Computed values

Within r2SCAN, CsLiZnF6 in P312 is found to have a lowest zone-centre optic mode frequency (negative when imaginary) of 57.18 cm^-1.
Within PET-OMAD-S (machine-learned potential), Sc2Hf3N4 in P-3m1 is found to have a lowest zone-centre optic mode frequency (negative when imaginary) of 68.26 cm^-1.
Within PET-MAD-S 1.6+D3(BJ) (machine-learned potential), BaAl2O4 in P6322 is found to have a lowest zone-centre optic mode frequency (negative when imaginary) of 73.33 cm^-1.
Within PET-OMat-S (machine-learned potential), TlScTe2 in R3m is found to have a lowest zone-centre optic mode frequency (negative when imaginary) of 42.20 cm^-1.
Within PBEsol, SrPtGa2Si in I4mm is found to have a lowest zone-centre optic mode frequency (negative when imaginary) of 98.57 cm^-1, a basal-plane resistivity due to electron-phonon scattering at 300 K of 19.23 μΩ·cm, a phonon-limited resistivity along the c axis at 300 K of 20.71 μΩ·cm, an electron-phonon interaction constant lambda of 0.491 and a mean free path of electrons at 300 K of 7.182 nm.
Pb3CdS2Se2 in R3m was studied in PET-MAD-S 1.6 (machine-learned potential), where its lowest zone-centre optic mode frequency (negative when imaginary) equals 36.13 cm^-1.
NaCdIrH6 in F-43m (at 5 GPa) was studied in HSE06, where its lowest zone-centre optic mode frequency (negative when imaginary) equals 89.69 cm^-1.
Cs3Au2Br in Immm was studied in r2SCAN, where its lowest zone-centre optic mode frequency (negative when imaginary) equals 24.89 cm^-1.
Within PBEsol, ZnO in P63mc is found to have a lowest zone-centre optic mode frequency (negative when imaginary) of 47.33 cm^-1.
Within PET-OMat-S+D3(BJ) (machine-learned potential), W3MoS2Se6 in P3m1 (+1.5% biaxial strain in the (0001) plane, other dimensions held) is found to have a lowest zone-centre optic mode frequency (negative when imaginary) of 14.94 cm^-1.
Within r2SCAN, CuZnHgBO4 in I-4 is found to have a lowest zone-centre optic mode frequency (negative when imaginary) of -57.29 cm^-1.
Within PBEsol, NaAlSe2 in C2/c (-1.6% biaxial strain in the (001) plane) is found to have a lowest zone-centre optic mode frequency (negative when imaginary) of 65.97 cm^-1.